Simulation summary

Crystal  System  Functional  Remark  Result
free-standing (011) slab of polar orthorhombic (Pca21) HfO2 with 8 cation layers  1 adsorbed H2O per face in a 37 Å² cell, negative face given 1 H⁺ taken from the positive face, polar direction c  r²SCAN+rVV10  not checked against measurements  change from the bulk in the spacing between cation layers 1 and 2 (counted from the polarization's positive face) -22.2 %; change from the bulk in the spacing between cation layers 2 and 3 (counted from the polarization's positive face) 10.8 %; change from the bulk in the spacing between cation layers 3 and 4 (counted from the polarization's positive face) -3.1 %; change from the bulk in the spacing between cation layers 4 and 5 (counted from the polarization's positive face) 2.2 %; change from the bulk in the spacing between cation layers 5 and 6 (counted from the polarization's positive face) -1.9 %; change from the bulk in the spacing between cation layers 6 and 7 (counted from the polarization's positive face) 3.7 %
free-standing (100) slab of polar orthorhombic (Pca21) Hf0.5Zr0.5O2 with 4 cation layers  spontaneous polarization along c, Hf/Zr/Hf/Zr plane sequence, top and bottom surfaces each with 2 H2O added per 26 Å²  r²SCAN+rVV10  not checked against measurements  change from the bulk in the spacing between cation layers 1 and 2 (counted from the polarization's positive face) 0.2 %; change from the bulk in the spacing between cation layers 2 and 3 (counted from the polarization's positive face) 0.1 %; change from the bulk in the spacing between cation layers 3 and 4 (counted from the polarization's positive face) 0.9 %